First-principles data

Within HSE, PdScF6 [P-1] is found to have a theoretical direct gap Eg^dir of 2.79 eV.
Ba2InUO6 [I4/m] was studied in HSE, where its theoretical direct gap Eg^dir equals 3.93 eV.
GdCdSbO [P4/nmm] was studied in HSE, where its theoretical direct gap Eg^dir equals 1.59 eV and its theoretical band gap including spin-orbit coupling equals 0.74 eV.
Within HSE, BaSrReN3 [P63/mmc] is found to have a theoretical direct gap Eg^dir of 3.69 eV, a theoretical band gap including spin-orbit coupling of 3.51 eV and a theoretical direct band gap with SOC of 3.62 eV.
Within HSE, CuGaSeS [Cc] is found to have a theoretical direct gap Eg^dir of 1.74 eV and a theoretical band gap including spin-orbit coupling of 1.74 eV. As measured, CuGaSeS (I-42d) has an optical gap of 1.92 eV (absorption).
Na4SnS4 [P-42_1c] was studied in HSE, where its theoretical direct gap Eg^dir equals 3.20 eV, its theoretical band gap including spin-orbit coupling equals 3.19 eV and its theoretical direct band gap with SOC equals 3.19 eV. As measured, Na4SnS4 (tetragonal, second modification) has a band gap of 3.25 eV.
YCuSnTe2Se [Cmcm] was studied in HSE, where its theoretical direct gap Eg^dir equals 1.78 eV, its theoretical band gap including spin-orbit coupling equals 1.27 eV and its theoretical direct band gap with SOC equals 1.63 eV.
Within r2SCAN+rVV10, (C12H10O4N2)Cl2 [C2] is found to have a theoretical direct gap Eg^dir of 2.85 eV.